At the MACE-MPA-0+D3(BJ) (machine-learned potential) level, ordered Ga₀.₅Al₀.₅Sb [P4̄m2, No. 115] shows a lowest optical phonon at the zone centre (negative if imaginary) of 59.44 cm⁻¹.

According to revPBE, palladium [Fm3̄m, No. 225] (2.5 GPa) has a density of states within about 0.2 eV of the Fermi level of 2.086 states/eV per atom and a mean Fermi velocity of 2.969 10⁵ m/s.

At the LDA level, ordered AlTe₀.₅Se₀.₅ [R3m, No. 160] shows a hole mass (harmonic mean over directions) of 0.305 m_e, a shear modulus (Hill average) of 16.81 GPa, a Young's modulus (Hill average) of 42.22 GPa, an elastic constant C11 of 86.97 GPa and an elastic constant C12 of 22.51 GPa.

According to PBEsol, antifluorite Rb2S [Fm-3m] has a mean electron mass of 0.34 electron masses.

According to PBEsol, NbV2MoS6 [R3] has a volume of 16.0 Å³ per atom.

At the GFN1-xTB (tight binding) level, wurtzite indium(III) nitride [P6₃mc, No. 186] (ε_biax = +1.5% in the (101̄0) plane, all other strains zero) shows a lowest optical phonon at the zone centre (negative if imaginary) of 68.98 cm⁻¹.

According to PET-MAD-S 1.6 (machine-learned potential), AuAgZn₂ [Fm3̄m, No. 225] has an energy of formation of -0.16 eV per atom.

At the rev-vdW-DF2 level, BaSnO2 [P4/nmm] shows a hole mass (harmonic mean over directions) of 1.760 m_e.